Simulation summary

Cd4S3Te [Cm, No. 8], (010) slab, film thickness 6.4 Å by r2SCAN -> ionisation energy 6.05 eV